Formula, Symmetry, Case, Theory, Remark, net magnetization [μ_B/atom], experiment
Ba₂RuZnO₆, Fm-3m, uniaxially strained by +2% along [111], HSE06, not the ground state, 0.2, -
CoNi₃, R-3m, (0001) in-plane biaxial strain of +2.4%, MS-PBEl, -, 1.0, "unstrained Co0.25Ni0.75 (alloy, fcc, Fm-3m): saturation moment per atom 0.876 μB (298 K)"
Mn₂InGa, P4/mmm, in the unit cell of Ti₂InGa, MS2, -, 1.7, -
TaWCo₄, Cmmm, in the unit cell of TaWMo₄, vdW-DF2, -, 0.5, -